Simulation summary

formula, space group, system, theory, remark, result
MnBO3, C2/c, temperature: 300, HSE06, without scattering by spins, "lattice thermal conductivity (LTC) along the highest-LTC direction, HSE06-BTE, 300 K 20.76 W/m·K; direction-averaged LTC in the isotopically pure limit at 300 K (phonon BTE at the HSE06 level) 15.00 W/m·K; 300 K lattice thermal conductivity (LTC) along a from the Peierls–Boltzmann equation using HSE06 11.43 W/m·K; κ_lat along the b axis at 300 K from the phonon Boltzmann equation in HSE06 20.76 W/m·K; lattice thermal cond. κ_latt ∥ c (T = 300 K, HSE06, Boltzmann eq.) 7.10 W/m·K"
HfGeSe3, Pnma, -, HSE06, -, calculated minimum direct band gap 1.33 eV